{"compound": "Ga5As4Sb", "space_group": "I-4", "method": "DFT (r2SCAN)", "lattice constant a [Å]": 9.104, "lattice constant c [Å]": 5.760}